r²SCAN run on copper magnesium oxide Cu2MgO4 in I4_1/a, neutral oxygen-site vacancy finished: change in net magnetic moment per vacancy = 0.00 μ_B
r²SCAN run on intermetallic LaAuBi2 in P4/nmm, neutral bismuth-site vacancy finished: change in net magnetic moment per vacancy = 0.00 μ_B
r²SCAN run on Nb2GaC MAX phase, neutral gallium-site vacancy finished: change in net magnetic moment per vacancy = 0.00 μ_B
r2SCAN+rVV10 run on Cu2BeGeTe4 in I-4, neutral Te vacancy finished: change in net magnetic moment per vacancy = 0.00 μ_B
r2SCAN+rVV10 run on ordered MgTe0.75S0.25 in Pmm2, neutral magnesium-site vacancy finished: change in net magnetic moment per vacancy = 0.00 μ_B
r²SCAN run on manganese aluminum silicide Mn6AlSi in P4/mmm, neutral manganese-site vacancy finished: change in net magnetic moment per vacancy = 5.89 μ_B
r²SCAN run on TaMnIr2 in P4/mmm, neutral Ir vacancy finished: change in net magnetic moment per vacancy = 0.00 μ_B
r2SCAN+U run on nickel manganese oxide Ni2Mn3O8 in C2/m, neutral oxygen-site vacancy finished: change in net magnetic moment per vacancy = 2 μ_B
r²SCAN run on intermetallic WPd2 in Immm, neutral palladium-site vacancy finished: change in net magnetic moment per vacancy = 0.00 μ_B
r²SCAN run on cubic NiO, neutral nickel-site vacancy finished: change in net magnetic moment per vacancy = 0.00 μ_B
r²SCAN run on Sr2InReO6 in P21/c, neutral O vacancy finished: change in net magnetic moment per vacancy = 0.00 μ_B
r2SCAN+U run on calcium manganese oxide Ca5MnO6 in C2/m, neutral oxygen-site vacancy finished: change in net magnetic moment per vacancy = 0.00 μ_B